Relaxed structures from a DFT study of interstitial O near the interface of amorphous HfO2 on amorphous InGaZn4O7

They can include metastable forms and reference structures, such as a clean host or a free molecule. Learned potentials proposed many of the starting structures, and made any amorphous part.

A periodic cell (Ga22Hf80In22O315Zn88), relaxed in HSE06:
527
Lattice="11 11 0 -11 11 0 0 0 26.5684" pbc="T T T"
O -6.584 8.623 0.082
O 4.338 8.574 0.215
O -0.046 7.11 0.536
O 2.962 17.491 0.629
O -0.042 18.117 0.556
O 2.93 6.458 0.669
In 1.424 2.508 0.84
O -4.196 8.958 0.865
O -1.271 9.486 0.86
In 1.463 13.52 0.862
O -1.31 20.482 0.874
O 6.721 8.902 0.974
Zn 0.175 10.779 1.05
Zn 0.094 21.826 0.97
Zn -3.648 7.085 1.077
Zn -3.657 18.065 1.125
O -4.829 5.537 1.3
Zn -8.152 8.405 1.33
O -9.141 10.012 1.322
O -4.845 16.521 1.324
Zn 5.883 12.747 1.447
Zn -5.08 12.777 1.409
O 1.247 4.463 1.466
Zn 2.812 8.334 1.505
In -2.995 10.497 1.544
O -5.841 10.971 1.468
O 1.321 15.49 1.471
O 1.827 9.934 1.593
In 7.949 10.449 1.6
O 5.107 10.946 1.565
Zn 4.412 17.012 1.927
O -0.136 1.549 2.041
Zn 4.412 6.017 1.986
O -0.134 12.583 2.014
Zn -7.692 11.078 2.107
Zn -0.826 7.905 2.172
Zn 3.282 11.049 2.229
Zn -0.824 18.911 2.192
O -3.173 12.412 2.273
O 7.778 12.373 2.331
Zn -5.452 9.174 2.423
O -8.391 12.868 2.456
O 2.61 12.868 2.493
O 5.35 14.237 2.54
Zn 5.499 9.111 2.551
O -5.602 14.189 2.591
Ga -1.722 2.323 2.726
O -2.136 4.085 2.693
Zn -4.108 4.344 2.693
O -2.115 15.106 2.688
Zn -4.098 15.343 2.707
O -2.569 7.217 2.763
O -6.762 7.842 2.781
Ga -1.699 13.348 2.759
O -2.557 18.222 2.794
O 4.194 7.775 2.922
Zn 1.465 5.151 3.209
Zn 1.485 16.184 3.227
O -3.957 9.943 3.544
O 3.445 5.388 3.622
O 7.029 9.916 3.603
O 3.465 16.465 3.621
Zn 0.972 1.835 3.718
O 0.105 6.488 3.661
Zn 0.978 12.85 3.734
In -7.275 14.187 3.724
In 3.73 14.222 3.741
O 0.116 17.493 3.681
O -0.762 9.15 3.919
O -0.725 20.155 3.929
O -7.036 10.572 3.966
In -1.97 5.675 4.113
O 3.973 10.57 4.067
In -1.966 16.68 4.131
O 1.714 3.513 4.438
Zn -2.809 8.63 4.378
Zn 8.217 8.643 4.433
Zn -5.236 11.204 4.381
Zn 5.779 11.216 4.401
O 1.731 14.54 4.444
O -1.062 1.864 4.49
O -1.04 12.866 4.494
Ga 3.705 18.148 4.473
O -3.936 4.876 4.612
Ga 3.59 7.01 4.64
O 2.164 8.331 4.619
O -3.924 15.861 4.624
O 2.209 19.34 4.616
Zn -0.87 10.924 4.721
Zn 10.125 10.933 4.72
Ga 0.376 7.934 4.78
Ga 0.415 18.933 4.793
O -6.006 13.06 5.042
O 5.018 13.083 5.033
O -9.723 11.305 5.104
O 1.259 11.29 5.108
Ga -8.258 10.045 5.169
Ga 2.713 10.007 5.201
Zn -4.66 14.353 5.497
Zn 6.365 14.368 5.511
O -2.732 7.177 5.656
O -5.942 7.418 5.664
O 5.029 7.372 5.728
O -2.741 18.17 5.679
Zn 1.036 4.67 5.91
O -0.968 4.949 5.854
Zn 1.004 15.648 5.941
O -0.991 15.932 5.868
Zn -1.441 3.046 6.079
Zn -4.491 6.146 6.076
O -2.089 10.435 6.133
O 8.894 10.42 6.123
Zn -1.454 14.036 6.099
Zn -4.49 17.132 6.082
O 2.379 6.074 6.27
O 6.001 10.849 6.395
O -4.979 10.855 6.366
O 2.256 17.017 6.436
O 0.067 7.917 6.585
O 0.042 18.925 6.581
Ga 1.183 1.347 6.656
Ga 1.179 12.322 6.667
O -3.245 13.419 6.744
O 7.76 13.421 6.744
Zn -5.647 8.995 6.765
Zn 5.354 8.976 6.764
Zn -6.338 12.287 6.775
Zn 4.664 12.31 6.766
O 0.446 2.985 6.927
O 3.279 9.479 6.911
O -7.645 9.595 6.871
O 0.435 13.954 6.941
O -5.642 15.51 6.9
O 5.353 15.527 6.903
Ga -3.319 11.511 6.951
Ga 7.676 11.51 6.95
In -1.55 6.555 7.318
In -1.554 17.552 7.327
Zn -0.83 9.554 7.372
O 2.852 12.112 7.41
O -8.158 12.168 7.431
Zn -0.83 20.562 7.37
Zn 3.706 5.296 7.502
Zn 3.682 16.27 7.507
Zn 1.99 7.656 7.559
O 0.131 0.275 7.724
O 0.146 11.251 7.746
Zn 1.88 18.535 7.657
O -3.372 5.527 7.996
O -3.368 16.519 8.009
O -4.669 8.341 8.365
O 6.342 8.343 8.372
In -4.42 14.658 8.428
In 6.574 14.666 8.435
Ga -8.333 10.45 8.465
Ga 2.655 10.446 8.492
O -5.754 13.02 8.501
O 5.241 13.024 8.503
Zn 0.638 3.887 8.721
O -0.328 5.571 8.734
Zn 0.645 14.885 8.73
O -0.312 16.58 8.737
O -1.622 8.381 8.755
O -3.305 11.258 8.758
O 7.698 11.259 8.757
O -1.608 19.388 8.763
O 1.474 20.061 8.836
O 2.605 4.151 8.904
O 3.496 6.889 8.86
O 1.473 9.061 8.876
O 2.608 15.122 8.942
O 3.496 17.88 8.898
Zn 3.327 13.338 9.228
Zn -7.681 13.353 9.204
Ga 0.255 0.915 9.452
Zn -6.375 8.35 9.48
Zn 4.633 8.351 9.48
Ga 0.256 11.914 9.466
In -4.261 6.462 9.617
O -6.807 10.247 9.605
O 4.195 10.248 9.609
Zn -5.263 11.537 9.621
Zn 5.745 11.531 9.613
In -4.261 17.459 9.621
O -0.296 2.585 9.821
In -3.307 9.343 9.807
In 7.705 9.341 9.81
O -8.951 11.748 9.841
O 2.056 11.768 9.848
O -0.308 13.583 9.821
O -5.65 15.901 10.034
O 5.365 15.893 10.044
In -0.079 8.927 10.289
In -0.059 19.943 10.296
O -0.875 10.864 10.398
O 10.123 10.87 10.393
Zn -2.748 12.356 10.438
Zn 8.258 12.352 10.437
O -3.635 14.127 10.406
O 7.372 14.12 10.405
In 3.305 5.51 10.456
Ga -0.729 5.92 10.465
In 3.319 16.494 10.476
Ga -0.727 16.928 10.468
O -2.574 6.119 10.884
O -4.938 7.988 10.866
O 6.065 7.987 10.869
O -2.572 17.123 10.887
O -6.931 13.094 11.036
O 0.502 7.126 11.092
O -4.098 10.985 11.095
O 6.907 10.981 11.095
O 4.087 13.082 11.058
O 0.517 18.131 11.074
Zn 5.58 14.343 11.375
Zn -5.434 14.353 11.362
O -2.076 8.867 11.489
In -7.672 10.98 11.533
In 3.34 10.981 11.547
O -2.068 19.867 11.496
Zn -2.577 4.269 11.637
Zn -2.579 15.272 11.638
O -0.579 4.556 11.716
O -0.579 15.562 11.715
Zn -0.233 2.629 11.778
Zn -0.236 13.633 11.778
O -9.404 9.804 11.936
O 1.607 9.819 11.951
O 2.301 4.61 12.077
O 3.707 6.925 12.06
O 2.3 15.606 12.093
O 3.713 17.909 12.088
Zn 2.051 7.967 12.174
Zn -1.578 10.619 12.243
Zn 9.421 10.619 12.246
Zn 2.056 18.955 12.173
O -1.921 12.603 12.293
O 9.081 12.6 12.295
Zn -8.253 13.677 12.398
Zn 2.753 13.675 12.407
Zn -2.696 7.387 12.553
Ga -5.834 7.952 12.579
Ga 5.165 7.952 12.579
O -6.29 9.739 12.586
O 4.719 9.74 12.595
Zn -2.703 18.39 12.557
Zn -4.632 10.789 12.944
Zn 6.375 10.787 12.947
O 1.023 1.839 12.978
O 1.024 12.845 12.974
Zn 0.546 5.468 13.076
Zn 0.552 16.458 13.079
O -5.855 15.019 13.165
O 5.147 15.018 13.172
O -4.456 7.035 13.428
O 6.537 7.034 13.433
O -7.273 11.944 13.45
O 3.723 11.94 13.47
O -2.819 4.106 13.561
Zn 3.481 5.115 13.618
O -2.822 15.108 13.561
Zn 3.486 16.117 13.632
Zn -9.954 10.87 13.697
Zn 1.054 10.867 13.698
O 1.4 7.131 13.787
O -4.457 12.623 13.78
O 6.541 12.622 13.783
O 1.387 18.131 13.786
O -1.44 6.664 13.887
O -0.794 9.976 13.877
Ga -2.73 13.28 13.861
Ga 8.268 13.278 13.86
O -1.451 17.67 13.893
O -0.797 20.98 13.886
Zn -4.508 5.091 13.981
Zn -4.513 16.088 13.987
Zn -0.247 8.129 14.342
O -3.831 9.599 14.284
O 7.169 9.598 14.293
Zn -0.255 19.131 14.342
O 2.955 3.204 14.399
O 2.956 14.205 14.408
O -0.069 4.276 14.642
Zn -6.927 10.27 14.61
Zn 4.078 10.267 14.622
O -0.073 15.277 14.641
O -6.486 8.214 14.73
O 4.516 8.213 14.735
Hf -6.191 13.241 14.672
Hf 4.807 13.239 14.684
O -8.817 9.737 14.899
O 2.188 9.73 14.91
Hf 1.137 2.7 14.988
Hf 1.134 13.7 14.981
O -1.693 12.536 15.18
O 9.296 12.533 15.184
Hf -1.716 5.269 15.359
O 3.113 5.763 15.431
Hf 2.582 7.72 15.44
Hf -2.255 10.334 15.371
Hf 8.74 10.335 15.382
Hf -1.718 16.272 15.361
O 3.097 16.769 15.443
Hf 2.575 18.727 15.428
Hf -4.49 7.854 15.528
Hf 6.502 7.853 15.54
O -3.727 5.905 15.615
O -10.029 11.867 15.601
O 0.979 11.866 15.593
O -3.73 16.904 15.62
O -6.228 11.699 16.015
O 4.777 11.701 16.029
O -5.889 14.777 16.024
O 5.099 14.782 16.033
O -2.521 8.355 16.107
O -2.531 19.36 16.127
O -2.805 3.774 16.233
O 0.651 7.95 16.168
O -2.799 14.771 16.235
O 0.643 18.966 16.17
O -3.461 11.472 16.541
O -0.745 10.007 16.612
O 7.542 11.465 16.561
O -0.754 21.014 16.632
O 1.842 3.315 16.807
O 1.819 14.326 16.806
Hf -9.695 10.287 16.87
Hf 1.313 10.293 16.869
O -5.616 6.578 17.009
O 5.388 6.581 17.026
O -5.121 9.11 17.006
O 5.867 9.111 17.017
Hf 3.397 4.626 17.104
O -1.172 6.043 17.141
Hf 3.379 15.636 17.118
O -1.171 17.045 17.139
O -8.099 8.778 17.195
O 2.905 8.779 17.208
Hf -2.267 13.075 17.22
Hf 8.734 13.079 17.221
Hf -4.41 4.713 17.366
Hf -4.399 15.718 17.376
Hf -0.9 8.057 17.464
Hf -0.911 19.056 17.471
Hf -5.147 11.078 17.661
Hf 5.855 11.074 17.677
O -0.736 3.515 18.012
O -9.068 11.71 18.081
O 1.943 11.721 18.073
O -0.756 14.521 18.062
Hf -6.523 7.932 18.183
Hf 4.472 7.93 18.208
O -0.857 1.049 18.315
O 2.984 6.221 18.287
O -0.844 12.044 18.288
O 7.23 13.849 18.313
O -3.754 13.858 18.326
O 2.978 17.229 18.311
Hf 0.908 2.317 18.522
Hf 0.904 13.319 18.513
O -6.114 15.249 18.485
O 4.879 15.261 18.489
O 0.313 9.431 18.647
O -3.325 5.803 18.733
O -3.317 16.789 18.736
O 0.314 20.414 18.66
O -2.254 8.674 18.907
O -2.243 19.673 18.944
O -6.259 9.882 18.96
O 4.746 9.882 18.985
O -3.496 11.288 18.999
O 7.498 11.277 19.026
O 2.325 3.797 19.216
Hf -1.454 5.079 19.163
O -5.905 12.486 19.208
O 5.096 12.485 19.22
O 2.32 14.805 19.208
Hf -1.456 16.099 19.192
O 0.36 6.919 19.346
O 0.321 17.881 19.36
Hf -1.628 10.609 19.56
Hf 9.375 10.612 19.574
O -5.36 7.423 19.824
O 5.671 7.445 19.845
Hf 1.88 5.691 20.06
Hf -6.811 14.226 20.084
Hf 4.185 14.228 20.08
Hf 1.861 16.683 20.079
O -2.326 3.6 20.309
Hf -3.333 7.681 20.276
Hf 7.676 7.721 20.338
Hf -3.793 12.978 20.305
Hf 7.209 12.975 20.32
Hf 1.081 8.765 20.354
O -2.355 14.635 20.384
Hf 1.059 19.753 20.376
O 0.625 1.999 20.525
O 2.404 10.321 20.549
O 0.627 13.007 20.519
O 2.815 7.605 20.553
O -8.6 10.286 20.555
Hf -6.642 10.962 20.55
Hf 4.36 10.976 20.565
O 2.767 18.57 20.611
O -0.042 4.693 20.687
O -0.057 15.677 20.733
O -2.011 12.123 20.835
O -1.994 6.397 20.881
O 8.98 12.09 20.87
O -2.006 17.41 20.921
O -0.113 10.342 21.047
O 3.616 5.038 21.131
O -5.097 14.407 21.103
O 5.897 14.411 21.089
O -0.117 21.336 21.081
O -7.674 12.65 21.168
O 3.329 12.671 21.178
O 3.578 15.995 21.18
O -2.634 9.511 21.278
O 8.355 9.523 21.328
O -4.834 11.508 21.416
O 6.164 11.516 21.449
Hf -1.017 2.717 21.58
Hf -0.995 13.735 21.576
Hf -6.299 7.385 21.66
Hf 4.7 7.425 21.66
Hf -9.419 11.686 21.818
Hf 1.58 11.711 21.817
O -6.274 9.437 21.886
O 4.705 9.467 21.929
O -4.274 7.978 22.136
O -0.05 7.994 22.059
O -0.056 19.004 22.094
O 6.703 7.998 22.194
O 1.442 5.987 22.266
O 1.409 16.96 22.307
Hf -0.724 5.891 22.387
Hf -0.758 16.892 22.446
O -5.239 5.883 22.635
O 7.904 13.586 22.599
O 5.69 5.881 22.652
Hf -4.386 10.035 22.7
O -3.125 13.531 22.66
Hf -1.113 9.865 22.833
Hf 6.58 10.073 22.773
O -0.113 1.212 22.939
Hf 9.846 9.894 22.874
O -0.143 12.163 22.943
Hf -4.405 15.09 22.943
Hf 6.569 15.057 22.939
O 1.911 3.396 23.008
O -9.322 9.743 23.027
O 1.644 9.726 22.981
O 1.754 14.296 23.007
Hf 3.14 4.83 23.124
Hf 2.986 15.711 23.137
O -0.611 3.955 23.16
O -0.702 14.953 23.2
O 3.546 7.226 23.338
O 3.56 18.258 23.345
O -2.678 5.506 23.377
O -2.74 16.526 23.396
Hf 1.52 7.718 23.461
O -2.703 10.898 23.541
Hf 1.529 18.73 23.472
O 8.267 10.933 23.631
O -6.304 14.51 23.641
O 4.639 14.483 23.63
O -2.178 8.297 23.795
O -8.648 12.045 23.774
O 2.371 12.007 23.764
O -2.211 19.323 23.832
Hf -3.875 7.068 24.069
Hf -3.908 18.083 24.12
O -5.243 11.589 24.208
O 5.737 11.598 24.226
Hf 0.72 2.555 24.409
O -0.032 6.722 24.465
O -4.934 8.878 24.469
O 5.965 8.859 24.53
Hf 0.564 13.468 24.492
O -0.047 17.727 24.48
Hf -3.23 12.514 24.639
O -0.192 9.644 24.715
O -0.205 20.661 24.737
Zn -1.819 4.231 24.816
Hf 7.649 12.483 24.83
Hf -6.912 12.909 24.829
Hf 4.068 12.889 24.849
O -1.398 2.141 24.914
O 2.472 5.687 24.876
O -3.771 14.606 24.947
O 7.242 14.602 24.918
Zn -1.832 15.136 24.899
O 2.468 16.675 24.862
Hf 1.838 10.443 24.961
Hf -9.146 10.455 25.014
O -1.439 13.096 25.095
O -5.388 6.115 25.237
O 5.578 6.117 25.263
O 2.187 8.438 25.254
O 2.161 19.417 25.278
Hf -7.074 7.16 25.44
Hf 3.891 7.165 25.491
O 2.465 2.908 25.644
Hf -1.15 8.09 25.63
O 2.438 13.881 25.635
O 0.017 4.087 25.704
O -7.306 11.037 25.702
O 3.648 11.022 25.749
O 0.018 15.096 25.746
Hf -1.156 19.099 25.652
O -2.787 6.949 25.882
O -2.81 17.982 25.918
O 0.812 0.931 26
Hf -5.417 10.189 26.016
O 0.828 11.872 26.045
Hf 5.477 10.114 26.121
O 9.09 12.905 26.25
Zn -5.072 15.398 26.246
Zn 5.972 15.397 26.237
O -3.689 11.373 26.288
O 5.255 13.544 26.31
O -5.815 13.579 26.336
Hf 1.094 5.631 26.401
O 7.155 11.239 26.367
Hf 1.104 16.651 26.403
